1. Ag2AuSnS4 (I-42m): DFT-r2SCAN mean Bader charge (Ag) 0.47 e, mean Bader charge (Au) 0.27 e, mean Bader charge (Sn) 1.54 e, mean Bader charge (S) -0.68 e